Calculated properties

formula; symmetry; system; functional; m_e* [mₑ]
AlGaLa₂O₆; C2/m, No. 12; -1% biaxial strain in the (001) plane; DFT (LDA); 0.68